Simulation summary

[DFT-r2SCAN] TbFe2Al10 intermetallic (Cmcm) (remark: metallic, and in good metals electrons carry most of the heat): Pugh ratio (K/G) = 1.34, longitudinal wave speed c_L = 6.75 km/s, shear sound velocity = 4.12 km/s, average sound velocity = 4.55 km/s, Debye temperature = 545 K, κ_min = 1.3 W/m-K
[DFT-r2SCAN] Sr2Ir3Ge (strontium iridium germanide) (R-3m): CIELAB lightness L* = 84, CIE a* = 1, b* (CIELAB color) = 5, chroma C* = 6
[DFT-r2SCAN] Li2PtF6 (P42/mnm): electron effective mass = 2.50 m_e
[r2SCAN+rVV10] C4H14N2O7S2Zn (P-1): shear modulus G = 12.1 GPa, modulus of elasticity in tension = 31.2 GPa, Poisson's ratio = 0.28, density ρ = 2.13 g/cm³, modulus of hydrostatic compression = 23.7 GPa, universal anisotropic index = 0.34